Calculated properties

formula & symmetry & system & method & remark & result \\
\hline
stannite SnZnAg2S4 & - & - & AK13 & - & median photon energy of the optical transitions 6.243 eV \\
tetragonal Ti3Bi4O12 & - & P = 7.5 GPa & r2SCAN0 & doubtful: the result may have an error that comes from the set-up or the analysis & median photon energy of the optical transitions 8.328 eV \\
gray Se & - & +4.5% shear, axes [11-20] and [0001] & HSE06+BSE & - & median photon energy of the optical transitions 3.663 eV \\
cubic TiSrO3 & Pm-3m & +1.5% shear, axes [001] and [110] & r²SCAN & - & median photon energy of the optical transitions 6.210 eV; total energy per atom referenced to zero strain 1.017 meV per atom; shearing stress (τ) 1.825 GPa \\
Ba3V2O8 & R-3m & -0.5% uniaxial strain along [1-100] & r²SCAN & - & median photon energy of the optical transitions 7.991 eV; total energy per atom referenced to zero strain 0.159 meV per atom; uniaxial stress (tension positive) -0.417 GPa \\
chalcopyrite MgSiAs2 & I-42d & biaxially strained by -4.5% in the (100) plane & SCAN & - & median photon energy of the optical transitions 4.623 eV; total energy per atom referenced to zero strain 32.22 meV per atom; average in-plane normal stress (+ tensile, − compressive) -5.130 GPa \\
ordered Hf0.5Zr0.5S1.75Se0.25 & P3m1 & - & mTASK & - & median photon energy of the optical transitions 5.928 eV \\
CdAu2GeS4 & Pmn21 & - & r²SCAN & - & median photon energy of the optical transitions 5.185 eV \\